[r²SCAN] Ga3W2Zr3B (space group #193): heat of formation = -0.52 eV/atom
[r²SCAN] 1:2 ordered perovskite Nb2MgBa3O9: heat of formation = -3.21 eV/atom
[r²SCAN] Be4Zr3 (space group #71): heat of formation = -0.13 eV/atom
[r2SCAN+U] NiBaKF7 (space group #11): heat of formation = -2.75 eV/atom